When SrCoOSe (P6_3mc) is calculated with r²SCAN, the magnetization M is 0.0 μB per atom.
When Sr2Ni(SeO3)3 (P-1) is calculated with r²SCAN+U, the magnetization M is 0.0 μB per atom.
When Cu2NiF8 (P21/c) is calculated with r²SCAN+U, the magnetization M is 0.0 μB per atom.
We ran r²SCAN on Gd6PuO12 (R-3) and found that its magnetization M is 0.0 μB per atom.
When Y3NbFe8 (R3m) is calculated with r²SCAN, the magnetization M is 1.2 μB per atom.
When VP5O15 (P2_1/m) is calculated with r²SCAN+rVV10, the magnetization M is 0.0 μB per atom.
We ran r²SCAN on NiPt4Au (P4/mmm) and found that its magnetization M is 0.3 μB per atom.
We ran r²SCAN on Cr6RuIr5 (Immm) and found that its magnetization M is 0.0 μB per atom.
When V6AuSn (Amm2) is calculated with r²SCAN, the magnetization M is 0.0 μB per atom.
When Na10EuSn12 (I-43m) is calculated with r²SCAN, the magnetization M is 0.0 μB per atom.
We ran r²SCAN on CrWN2 (Amm2) and found that its magnetization M is 0.0 μB per atom.
When ScTiO (P4/nmm) is calculated with r²SCAN, the magnetization M is 0.0 μB per atom.
When YCo2Ga3 (P6/mmm) is calculated with r²SCAN, the magnetization M is 0.0 μB per atom.
When Rb2NaCrOF5 (Fmm2) is calculated with r²SCAN+U, the magnetization M is 0.2 μB per atom.
We ran r²SCAN on TiV3Mn4 (Pmmm) and found that its magnetization M is 0.2 μB per atom.
We ran r²SCAN+U on NaCaMgCrSi4O12 (C2) and found that its magnetization M is 0.1 μB per atom.
We ran r²SCAN+U on quadruple perovskite CeCu3Fe4O12 (Im-3) and found that its magnetization M is 0.0 μB per atom.
We ran r²SCAN+U on Cr2SiO4 (Fddd) and found that its magnetization M is 0.0 μB per atom.
We ran r²SCAN on CaYb(CN2)Cl2 (Cm) and found that its magnetization M is 0.0 μB per atom.
When GdIrGe (Pnma) is calculated with r²SCAN, the magnetization M is 0.0 μB per atom.
We ran r²SCAN on PuHS (P-6m2) and found that its magnetization M is 1.7 μB per atom.
We ran r²SCAN on CeYBiO2 (I4mm) and found that its magnetization M is 0.2 μB per atom.
When Ba2NpTaO6 (C2/m) is calculated with r²SCAN+U, the magnetization M is 0.0 μB per atom.
When Ba2Cu3O5 (Immm) is calculated with r²SCAN, the magnetization M is 0.0 μB per atom.
When La5PdBi2 (Pnma) is calculated with r²SCAN+rVV10, the magnetization M is 0.1 μB per atom.
When Ca4AlN (Cmcm) is calculated with r²SCAN+rVV10, the magnetization M is 0.0 μB per atom.
We ran r²SCAN on K3CaV2O8 (C2/m) and found that its magnetization M is 0.0 μB per atom.
When CaCuCo2F8 (Cmmm) is calculated with r²SCAN+U, the magnetization M is 0.0 μB per atom.
When Cr3RuRh2 (P4/mmm) is calculated with r²SCAN, the magnetization M is 0.0 μB per atom.
We ran r²SCAN on Co2Ni5Pt5 (C2/m) and found that its magnetization M is 0.8 μB per atom.
We ran r²SCAN+rVV10 on MnMoS4 (Cmm2) and found that its magnetization M is 0.0 μB per atom.
When CsRb2PtO4 (Immm) is calculated with r²SCAN, the magnetization M is 0.0 μB per atom.